First-principles data

r2SCAN gives a Zn atom (neighbours O at 1.94, 1.95 and 1.99 Å; nearest metal Zn at 2.85 Å; 1.87 Å from the defect) at an O vacancy (charge +1; the missing O was bonded to 1 In, 1 Ga and 2 Zn; nearest metals Zn at 1.9 Å, Zn at 1.9 Å, In at 2.2 Å, Ga at 2.9 Å and Ga at 3.6 Å) in a-InGaZnO (In:Ga:Zn = 1:1:2) (remark: a learned potential made the glass; it may ionize in a larger cell; this form is never the stable one in HSE06) a s contribution to the local spin moment in the PAW sphere of 0.039 electrons, a p-orbital spin population in the atom's PAW sphere of 0.040 electrons and a d-orbital spin population in the atom's PAW sphere of 0.007 electrons.
HSE06 on r2SCAN geometries predicts that a Ga atom (neighbours O at 1.90, 1.90, 1.94, 1.95 and 1.95 Å; nearest metal Ga at 2.89 Å; 4.53 Å from the defect) at an O vacancy (charge +1; the missing O was bonded to 1 In, 2 Ga and 1 Zn; nearest metals Ga at 1.7 Å, Zn at 2.0 Å, Ga at 2.3 Å, In at 2.4 Å and Ga at 3.5 Å) in a-InGaZnO (In:Ga:Zn = 1:4:1) (remark: a learned potential made the glass; this form is never the stable one in HSE06) has a s contribution to the local spin moment in the PAW sphere of 0.003 electrons, a p-orbital spin population in the atom's PAW sphere of 0.003 electrons and a d-orbital spin population in the atom's PAW sphere of 0.001 electrons.
LAK on r2SCAN geometries predicts that an In atom (neighbours O at 2.19, 2.20, 2.21, 2.21, 2.23 and 2.29 Å; nearest metal Zn at 3.25 Å; 3.28 Å from the defect) at interstitial H (charge 0; as H on metal; nearest metals Zn at 1.8 Å, Zn at 1.9 Å, In at 2.0 Å, Zn at 2.4 Å and Ga at 3.2 Å) in a-InGaZnO (In:Ga:Zn = 2:1:1) (remark: a learned potential made the glass; this form is never the stable one in HSE06) has a s contribution to the local spin moment in the PAW sphere of -0.002 electrons, a p-orbital spin population in the atom's PAW sphere of -0.002 electrons and a d-orbital spin population in the atom's PAW sphere of 0.001 electrons.
LAK on r2SCAN geometries gives an O atom (neighbours Ga at 1.88 Å (which has 4 O), Zn at 2.00 Å (3 O), Zn at 2.05 Å (4 O), Zn at 2.38 Å (5 O); 2.46 Å from the defect) at an O vacancy (charge +1; the missing O was bonded to 1 Ga and 3 Zn; nearest metals Zn at 1.7 Å, Zn at 1.9 Å, Zn at 2.2 Å, Zn at 2.9 Å and Ga at 2.9 Å) in a-InGaZnO (In:Ga:Zn = 1:3:6) (remark: a learned potential made the glass; this form is never the stable one in HSE06) a s contribution to the local spin moment in the PAW sphere of 0.004 electrons and a p-orbital spin population in the atom's PAW sphere of 0.032 electrons.
HSE06 on r2SCAN geometries gives a Zn atom (neighbours O at 1.97, 2.01, 2.05 and 2.06 Å; nearest metal Zn at 2.79 Å; 4.61 Å from the defect) at an O vacancy (charge +1; the missing O was bonded to 1 Ga and 3 Zn; nearest metals Ga at 1.9 Å, Zn at 2.1 Å, Zn at 2.8 Å, Zn at 3.1 Å and Ga at 3.3 Å) in InGaZnO₄ quenched into the amorphous state at 3 K ps⁻¹ (remark: a learned potential made the glass; it may ionize in a larger cell; this form is never the stable one in HSE06) a s contribution to the local spin moment in the PAW sphere of 0.003 electrons, a p-orbital spin population in the atom's PAW sphere of 0.002 electrons and a d-orbital spin population in the atom's PAW sphere of 0.001 electrons.
r2SCAN gives an In atom (neighbours O at 2.00, 2.12, 2.16 and 2.19 Å; nearest metal Ga at 2.83 Å; 1.94 Å from the defect) at an O vacancy (charge +1; the missing O was bonded to 3 In and 1 Ga; nearest metals Ga at 1.5 Å, In at 1.9 Å, In at 2.3 Å, In at 2.9 Å and Ga at 3.7 Å) in a-InGaZnO (In:Ga:Zn = 3:2:1) (remark: a learned potential made the glass; this form is never the stable one in HSE06) a s contribution to the local spin moment in the PAW sphere of 0.027 electrons, a p-orbital spin population in the atom's PAW sphere of 0.043 electrons and a d-orbital spin population in the atom's PAW sphere of 0.016 electrons.
HSE06 on r2SCAN geometries gives a Ga atom (neighbours O at 1.81, 1.82 and 1.83 Å; nearest metal Ga at 2.71 Å; 1.75 Å from the defect) at an O vacancy (charge +1; the missing O was bonded to 1 In and 2 Ga; nearest metals Ga at 1.7 Å, Ga at 1.7 Å, In at 2.6 Å, In at 3.6 Å and In at 3.9 Å) in amorphous In-Ga oxide (In:Ga = 1:1) (remark: a learned potential made the glass; this form is never the stable one in HSE06) a s contribution to the local spin moment in the PAW sphere of 0.034 electrons, a p-orbital spin population in the atom's PAW sphere of 0.075 electrons and a d-orbital spin population in the atom's PAW sphere of 0.018 electrons.
HSE06 on r2SCAN geometries predicts that a Ga atom (neighbours O at 1.82, 1.84, 1.88 and 1.88 Å; nearest metal Zn at 3.01 Å; 2.92 Å from the defect) at interstitial H (charge 0; as H on metal; nearest metals Zn at 1.8 Å, Ga at 2.6 Å, Ga at 2.7 Å, Ga at 2.9 Å and Zn at 3.1 Å) in a-InGaZnO (In:Ga:Zn = 2:3:1) (remark: a learned potential made the glass; this form is never the stable one in HSE06) has a s contribution to the local spin moment in the PAW sphere of -0.001 electrons, a p-orbital spin population in the atom's PAW sphere of -0.002 electrons and a d-orbital spin population in the atom's PAW sphere of 0.000 electrons.
LAK on r2SCAN geometries gives a Ga atom (neighbours O at 1.87, 1.88, 1.90 and 1.91 Å; nearest metal In at 3.14 Å; 4.4 Å from the defect) at an O vacancy (charge +1; the missing O was bonded to 4 In; nearest metals In at 2.1 Å, In at 2.2 Å, In at 2.3 Å, In at 2.7 Å and Ga at 3.6 Å) in amorphous In-Ga oxide (In:Ga = 2:1) (remark: a learned potential made the glass; this form is never the stable one in HSE06) a s contribution to the local spin moment in the PAW sphere of 0.003 electrons, a p-orbital spin population in the atom's PAW sphere of 0.003 electrons and a d-orbital spin population in the atom's PAW sphere of 0.001 electrons.
HSE06 on r2SCAN geometries gives an In atom (neighbours O at 2.09, 2.14, 2.17, 2.21 and 2.27 Å; nearest metal Ga at 2.97 Å; 2.28 Å from the defect) with the most spin in its sphere at an O vacancy (charge +1; the missing O was bonded to 2 In, 1 Ga and 1 Zn; nearest metals Zn at 2.1 Å, In at 2.2 Å, In at 2.3 Å, Ga at 2.5 Å and In at 3.3 Å) in amorphous In-Ga-Zn oxide (In:Ga:Zn = 1:2:1) (remark: a learned potential made the glass; this form is never the stable one in HSE06) a s contribution to the local spin moment in the PAW sphere of 0.059 electrons, a p-orbital spin population in the atom's PAW sphere of 0.050 electrons and a d-orbital spin population in the atom's PAW sphere of 0.014 electrons.
LAK on r2SCAN geometries predicts that a Ga atom (neighbours O at 1.78, 1.84, 1.85 and 1.87 Å; nearest metal Zn at 2.70 Å; 2.51 Å from the defect) at interstitial H (charge 0; as H on metal; nearest metals Zn at 1.8 Å, Zn at 2.3 Å, Zn at 2.3 Å, Ga at 2.3 Å and Ga at 2.5 Å) in a-InGaZnO (In:Ga:Zn = 4:1:1) (remark: a learned potential made the glass; the structure isn't a minimum in HSE06; this form is never the stable one in HSE06) has a s contribution to the local spin moment in the PAW sphere of -0.003 electrons, a p-orbital spin population in the atom's PAW sphere of -0.005 electrons and a d-orbital spin population in the atom's PAW sphere of -0.001 electrons.
LAK on r2SCAN geometries gives an In atom (neighbours O at 2.15, 2.16, 2.18, 2.20, 2.22 and 2.27 Å; nearest metal In at 3.04 Å; 5.94 Å from the defect) at an O vacancy holding one H (charge 0; as H on metal; the missing O was bonded to 3 In and 1 Zn; nearest metals Zn at 2.1 Å, In at 2.1 Å, In at 2.2 Å, In at 2.4 Å and In at 3.4 Å) in amorphous In-Zn-O with In:Zn = 5:1 (remark: a learned potential made the glass; it may ionize in a larger cell; this form is never the stable one in HSE06) a s contribution to the local spin moment in the PAW sphere of 0.001 electrons, a p-orbital spin population in the atom's PAW sphere of 0.000 electrons and a d-orbital spin population in the atom's PAW sphere of 0.000 electrons.
r2SCAN predicts that a Zn atom (neighbours O at 1.94, 2.10, 2.10, 2.11 and 2.19 Å; H at 1.89 Å; nearest metal Zn at 2.84 Å; 1.89 Å from the defect) at interstitial H (charge 0; as H on metal; nearest metals Zn at 1.7 Å, Zn at 1.9 Å, Zn at 2.7 Å, In at 3.0 Å and Zn at 3.1 Å) in a-InGaZnO (In:Ga:Zn = 3:1:2) (remark: a learned potential made the glass; the structure isn't a minimum in HSE06; this form is never the stable one in HSE06) has a s contribution to the local spin moment in the PAW sphere of -0.004 electrons, a p-orbital spin population in the atom's PAW sphere of 0.001 electrons and a d-orbital spin population in the atom's PAW sphere of 0.033 electrons.
r2SCAN predicts that a Zn atom (neighbours O at 1.96, 1.97, 1.97 and 2.14 Å; H at 1.73 Å; nearest metal Zn at 2.65 Å; 1.73 Å from the defect) at interstitial H (charge 0; as H on metal; nearest metals Zn at 1.7 Å, Zn at 1.7 Å, In at 3.0 Å, Ga at 3.3 Å and Zn at 3.7 Å) in a-InGaZnO (In:Ga:Zn = 5:1:6) (remark: a learned potential made the glass; the structure isn't a minimum in HSE06; this form is never the stable one in HSE06) has a s contribution to the local spin moment in the PAW sphere of -0.010 electrons, a p-orbital spin population in the atom's PAW sphere of -0.006 electrons and a d-orbital spin population in the atom's PAW sphere of 0.090 electrons.
HSE06 on r2SCAN geometries gives an O atom (neighbours In at 2.04 Å (which has 3 O), In at 2.10 Å (5 O), In at 2.27 Å (5 O); 3.08 Å from the defect) at an O vacancy (charge +1; the missing O was bonded to 4 In; nearest metals In at 1.9 Å, In at 2.2 Å, In at 2.2 Å, In at 2.7 Å and In at 4.0 Å) in amorphous In2O3 (remark: a learned potential made the glass; it may ionize in a larger cell; this form is never the stable one in HSE06) a s contribution to the local spin moment in the PAW sphere of 0.005 electrons and a p-orbital spin population in the atom's PAW sphere of 0.051 electrons.
HSE06 on r2SCAN geometries gives an O atom (neighbours Zn at 1.91 Å (which has 4 O), Zn at 1.96 Å (4 O), Zn at 2.01 Å (4 O), Zn at 2.02 Å (4 O); 3.06 Å from the defect) at an O vacancy (charge +1; the missing O was bonded to 4 Zn; nearest metals Zn at 2.0 Å, Zn at 2.0 Å, Zn at 2.1 Å, Zn at 2.2 Å and Zn at 2.8 Å) in amorphous Ga-Zn oxide (Ga:Zn = 1:5) (remark: a learned potential made the glass; it may ionize in a larger cell; this form is never the stable one in HSE06) a s contribution to the local spin moment in the PAW sphere of 0.006 electrons and a p-orbital spin population in the atom's PAW sphere of 0.031 electrons.